DFT results

crystal & symmetry & case & theory & remark & result \\
\hline
clean InP(110) & - & reaction Zn (adatom) + In (top layer) → Zn (top layer) + In (adatom) (an adatom's exchange into the top layer), 1.47 nm² cell & transition-state theory on r²SCAN+rVV10 & not checked against measurements & log10(k/s⁻¹) at 400 °C 4.7; log10(k/s⁻¹) at 550 °C 6.1; log10(k/s⁻¹) at 700 °C 7.2 \\
unpassivated, adsorbate-free Ge(001) surface, 2×1 & - & reaction PH3(g) → PH2* + H* (dissociative adsorption; PH2 goes to the Ga atom and H to the Ge atom) at the two atoms of one dimer (bare Ge and bare Ga), 2.56 nm² supercell & RPBE//r²SCAN+rVV10 & r2SCAN+rVV10 missed its lab check on barriers & saddle-point energy relative to the separated reactants 0.70 eV; backward reaction barrier 1.23 eV \\
the gas-phase dissociation MgH(NHMe)⁺ → MgH⁺ + NHMe & - & - & ωB97M-V//ωB97X-D3(BJ) & not checked against measurements & E$_{diss}$ at 0 K 2.37 eV \\
monoclinic zirconia & - & Co-on-Zr substitution & hybrid DFT (HSE06) & this method missed its lab check on levels & emission bandwidth at 300 K for electron capture by a center of charge -1 0.67 eV \\
c-silicon & - & interstitial Tc, charge -1, spin 1, about Td symmetry, nucleus: Si with 4 Si at 2.35 to 2.36 Å, 8.17 Å from the atom with the most spin, mean of 12 alike & hybrid DFT (HSE06) & sensitive to the k-mesh; the isotropic part lacks core polarization & A$_{iso}$(²⁹Si) -2.44 MHz; ²⁹Si anisotropic hyperfine parameter b (with A∥ = a + 2b) -0.20 MHz \\
Sn at the Cu(111)/α-quartz SiO$_2$(0001) coincidence interface with O-terminated SiO$_2$ & - & 0.66 nm² of interface per solute atom, surface cell ratio 4:1, relative rotation 0°, residual SiO$_2$ strain 2.8% / 2.8% & DFT-PBEsol & the same calculation in r2SCAN missed its lab check; an idealized interface, with no sites tried inside the SiO2; the conductor would break within itself first; the bare oxygen-rich face may have a lower form & Rice-Wang embrittlement energy per solute atom, signed negative for embrittlers and positive for cohesion enhancers, solute ending up on the Cu fracture surface -1.06 eV \\
layered hexagonal Al$_{0.75}$Sc$_{0.25}$N (layers constrained to be planar) co-doped with 8.33% Hf on the cation sublattice and 8.33% C on the anion sublattice & - & zero stress, one Al$_{32}$Sc$_{12}$Hf$_4$C$_4$N$_{44}$ special quasirandom structure (SQS) & DFT (LDA) & not checked against measurements & ΔE relative to wurtzite 57.2 meV per formula unit \\
tetragonal (P42/nmc) HfO2 with Mg on 3.12% of the cation sites and compensating vacancies on 1.56% of the O sites & - & clamped to the polar phase's (111) plane at 0% biaxial strain, in its own lowest orientation, one quasi-random Hf31MgO63 cell & DFT-PBEsol & not checked against measurements; the tetragonal cell is distorted, and is tetragonal only on average & smallest pseudocubic lattice constant 5.045 Å; pseudocubic lattice parameter b$_{pc}$, with a$_{pc}$ ≤ b$_{pc}$ ≤ c$_{pc}$ 5.089 Å; length of the longest pseudocubic cell edge 5.148 Å \\
gas-phase reaction Si(CH3)3(N(CH3)2) + cyclo[CH2SiH2CH2SiH2] → Si(CH3)3(CH2SiH2CH2SiH2N(CH3)2) & - & second reactant: a molecular model of a carbosilane ring of two Si; surface modeled: a low-k organosilicate & r²SCAN-D4//ωB97X-D3(BJ) & not checked against measurements & molar reaction enthalpy Δ$_r$H at T = 298 K -91.4 kJ mol⁻¹ \\
alpha-quartz silica & P3$_2$21 & interstitial F & hybrid DFT (HSE06) & a lower state may be missing; this method missed its lab check on levels & zero-phonon transition energy for electron capture by the q = 0 defect 5.76 eV; relaxation energy E$_{rel}$ (electron capture, initial charge 0) 1.98 eV; mean phonon energy E$_{ph}$ for capture of an electron by the 0 charge state 82 meV; classical barrier height E$_b$ for radiationless electron capture at defect charge 0 1.80 eV; luminescence band maximum for radiative capture of an electron by the defect with charge 0 3.78 eV; emission bandwidth at 300 K for electron capture by a center of charge 0 0.99 eV \\
bare non-crystalline InGaZnO$_4$ & - & O atom (in C2H5O; bonded to C, and to 2 Zn of the surface) of reacted Si(OEt)4 (split into C6H15O3Si (on O and Zn) and C2H5O (on Zn)), surface coverage 0.86 nm⁻² & r²SCAN on r²SCAN+rVV10 geometries & one small patch, and a learned potential made the glass; other products may be lower & Bader effective charge of oxygen in the ground state -1.21 e; net Bader charge of the core-ionized oxygen atom, core-hole charge included -0.73 e; adsorbate's uptake of Bader electrons in response to core ionisation (overstates the charge transfer) 0.28 \\
amorphous HfO2 with 6.7 OH per nm² & - & reaction [C4H10N]* + HfCp(NMe2)3 → NMe2* + [C4H10N]Hf(C5H5)(NMe2)2 (HfCp(NMe2)3 = (cyclopentadienyl)tris(dimethylamido)hafnium) at a full inhibitor layer of butylamine (bound by BuNH2 + OH* → C4H10N* + H2O; 4.2 per nm²), less one molecule per cell,, 1.19 nm² cell, gas at 10 Pa & transition-state theory on ωB97M-V//r²SCAN+rVV10 & not checked against measurements; from a constrained structure, not a true saddle; in the adsorbed product the ligand only bridges to the surface; one patch of a glass that a learned potential made; the constraint may raise the top; with estimated vibrations & log10 of the rate constant of the reverse reaction in s⁻¹ at 250 °C 8.8 \\
C$_2$H$_2$* on Rh(111) & - & - & rev-vdW-DF2 & this method missed its lab check on binding energies & harmonic free energy of adsorption at 10 Pa and 200 °C -1.62 eV; harmonic free energy of adsorption at 10 Pa and 300 °C -1.36 eV; harmonic free energy of adsorption at 10 Pa and 400 °C -1.11 eV \\
N on O's site in amorphous In-Ga oxide (In:Ga = 3:1) & - & mean over sites & DFT (r2SCAN) & a learned potential made the glass; not checked against measurements, and a related check on crystals missed & reaction energy E$_r$ for occupying the vacant O site from ½N$_2$ (charge state going from +2 to -1, electron chemical potential at the CBM, negative if downhill) 1.54 eV \\
aqueous oxidation of the Si-Si bond of SiH(GeH3)(SiH3)-SiH3 (a cluster model of SiGe) by HO2⁻ & - & explicit solvation by 3 extra waters, 1 molar etchant, oxidation in more than one elementary step & PBE0-D3(BJ)/SMD//B3LYP-D4 & this method missed its lab check; the vibrations don't confirm a saddle & free energy of the Si–O bond-forming transition state TS1 relative to the isolated reactants at 25 °C 39.3 kJ mol⁻¹ \\
HNMe2 adsorbed on hydroxylated wurtzite ZnO(0001), with 5.6 bridging OH per nm² & - & coverage 0.92 per nm², intact & r²SCAN+rVV10 & the slab has an unscreened polarization field; a bond of the surface opens & length of the shortest adsorbate-to-surface N-Zn bond 2.10 Å; shortest hydrogen bond donated by the adsorbate's N-H group, H···O distance 1.74 Å; largest N-H bond length change upon adsorption 0.027 Å \\
gaseous Ti(OEt)4 & - & - & PBE0-D3(BJ) & - & coordination bond length Ti-O, central atom to ligand 1.797 Å; partial charge on the central Ti from IAO population analysis 1.49 e; net atomic charge of the central titanium atom by Bader partitioning 2.32 e \\
S substituting for Ni at the coincidence interface of Si-terminated NiSi2(111) with Ti-terminated TiN(111) & - & 0.88 nm² of interface per solute atom, surface cell ratio 7:12, relative rotation 10.9°, residual TiN strain -2.8% / -2.8% & DFT (r2SCAN) & this method missed its lab check; an idealized interface, with no sites tried inside the TiN; the conductor would break within itself first & free-surface minus interface segregation energy per solute atom (Rice-Wang, negative = embrittling), with the solute on the TiN fracture surface -3.10 eV; change in work of separation per unit area, solute on the TiN fracture surface -0.56 J m-2 \\
amorphous Ga-Zn oxide (Ga:Zn = 1:1) & - & O vacancy holding one H (charge 0; as H on metal; the missing O was bonded to 1 Ga and 3 Zn; nearest metals Ga at 1.9 Å, Zn at 2.4 Å, Zn at 2.6 Å, Ga at 2.8 Å and Zn at 2.9 Å) & LAK on r²SCAN geometries & not checked against measurements; a learned potential made the glass; this form is never the stable one in HSE06 & overall ESR hyperfine broadening from In, Ga and H nuclei (standard deviation σ) 2.5 mT; rms width of the whole ESR spectrum from In, Ga and H hyperfine coupling with the dominant nucleus omitted 1.1 mT; spin participation number divided by the number of atoms in the cell (N ≈ 160) 0.050 \\
gaseous Co(SiH3)(CO)⁺ & - & doublet, cation of: carbonyl(silyl)cobalt & B2GP-PLYP-D3(BJ)//ωB97X-D3(BJ) & - & ΔE$_{elec}$ (quartet − doublet) 0.25 eV \\
gas-phase dissociative ionization e⁻ + BH2(SiMe3) → BH2⁺ + SiMe3 + 2 e⁻ & - & - & ωB97M-V//ωB97X-D3(BJ) & not checked against measurements & thermochemical threshold E$_{th}$(0 K) 11.95 eV \\
Lu$_5$Pt$_3$ & P6$_3$/mcm & structure optimized with r2SCAN & r²SCAN + Boltzmann transport with a constant mean free path & this method missed its lab check; a component's sign depends on the scattering that is assumed; the bands' parts of the mean Hall coefficient nearly cancel, so unequal scattering could change even its sign & low-field ordinary Hall constant at 295 K for a field applied along the a direction (positive if hole-like) 1.02 ×10⁻¹⁰ m³/C; initial slope dρ_H/dB of the ordinary Hall resistivity at 295 K for B ∥ c (negative if electron-like) -1.10 ×10⁻¹⁰ m³/C; low-field ordinary Hall constant at 295 K, averaged over field directions (positive if hole-like) 0.313 ×10⁻¹⁰ m³/C \\
Ni dissolved interstitially in a-SiCN:H with 39% H & - & averaged over the lowest-energy site in each cell & r²SCAN+rVV10 on r²SCAN geometries & not checked against measurements; the glass is a bond-switching model; charge or spin leaves the guest in some cells; inside a band & triple donor level (+3/+2) above E$_v$ -1.09 eV \\
Nb single atom on defective free-standing 1H-MoS$_2$ monolayer with a four-atom vacancy (1 Mo + 3 neighbouring S) cut from the upper side & - & - & r²SCAN+rVV10 & not checked against measurements; a trap on the path costs more to leave; from below, a trap on the path costs more to leave; leaving the opening costs more & ΔE‡ for downward passage through the sheet, relative to the landing site on the upper face 1.39 eV; through-layer migration barrier for an atom landing on the lower face, relative to its landing site 0.08 eV \\